crystal  case  functional  remark  result
β-Si3N4  Os_{Si}, μ_tot(q = -2) = 0 μB, μ_tot(q = -3) = 1 μB  HSE06  one charge is never the lowest (negative U); the spin is unsure; such values missed their lab check  E_rel (q = -2, from the q = -3 geometry) 1.23 eV; S_HR in charge state -2, from the geometry of charge state -3 27; effective phonon frequency ħΩ for charge state -2 in the -2/-3 configuration coordinate diagram 40 meV; E_rel (q = -3, from the q = -2 geometry) 0.92 eV; S_HR in charge state -3, from the geometry of charge state -2 22; effective phonon frequency ħΩ for charge state -3 in the -2/-3 configuration coordinate diagram 35 meV
monoclinic HfO2  Ir_{i}, μ_tot(q = +4) = 1 μB, μ_tot(q = +3) = 0 μB  DD-r2SCAN  an unsure charge correction; such values missed their lab check  E_rel (q = +4, from the q = +3 geometry) 0.87 eV; S_HR in charge state +4, from the geometry of charge state +3 19; effective phonon frequency ħΩ for charge state +4 in the +4/+3 configuration coordinate diagram 39 meV; E_rel (q = +3, from the q = +4 geometry) 0.89 eV; S_HR in charge state +3, from the geometry of charge state +4 19; effective phonon frequency ħΩ for charge state +3 in the +4/+3 configuration coordinate diagram 38 meV